{"compound": "hydroxylated monoclinic HfO2(-111), with 2.3 terminal OH, 2.3 bridging OH and 2.3 H2O per nm²", "system": "one impact of a neutral 25 eV Ar atom, incident along the normal, on a line that passes 1.16 Å from H 0.2 Å above the top and 1.18 Å from O 0.3 Å below the top, slab at 0 K", "method": "r2SCAN molecular dynamics", "remark": "the total energy wasn't well conserved; one trajectory, not a mean", "highest recoil energy among the slab's oxygen atoms [eV]": 6.09, "highest recoil energy among the slab's hafnium atoms [eV]": 1.92, "highest recoil energy among the slab's hydrogen atoms [eV]": 0.72}